DFT results

Task: estimate the r²SCAN+rVV10 result for a-SiBOx (Si:B = 83:17) (remark: a learned potential made the glass; the cells have voids).
Answer: clamped-ion relative permittivity 2.15 and static permittivity εs 3.73

Q: What does r²SCAN+rVV10 give for a-Ge–As–Se (42 at.% Ge, 27 at.% As and 31 at.% Se) (remark: a learned potential made the glass; its conductivities tend to be high)?
A: The 300 K min. thermal conductivity (Cahill-Pohl) is 0.40 W/mK, the high-temperature minimum thermal conductivity (Cahill model) is 0.41 W/mK, the longitudinal sound velocity is 3.05 km/s and the shear wave speed is 1.70 km/s.